Formula	Space group	Case	Theory	Result
In3GaAl3N7	Cm	neutral native N interstitial (N_i), 42-atom cell, from the pure elements	PET-OMat-S (machine-learned potential)	formation enthalpy 3.43 eV
(100) Rb2NiCl5 surface	I4mm	14.1 Å film	r²SCAN	VBM depth below vacuum 6.83 eV
MgAu6	P4/mmm	neutral vacant Mg site (Va_Mg), 28-atom cell	HISS	density of states within about 0.4 eV of the Fermi energy 0.219 states/eV per atom
Sn4Hg2SeS2Te3	Pm	-	GW (G0W0 from r2SCAN)	optical transition energy (median) 2.524 eV